First-principles data

compound, space group, case, theory, remark, largest local spin magnetic moment μ_spin [μ_B]
VMnSe3, Pm, "Vac_Se^× (next to 3 Mn and 1 V), 30-atom cell", rVV10, doubtful, 3.467